When a H_i (q = 0) center in hexagonal Zr2AlN [P63/mmc] (32-site supercell, all Δμ = 0 relative to the elemental phases) is calculated with PET-OMAD-S (machine-learned potential), the formation enthalpy is -0.3 eV.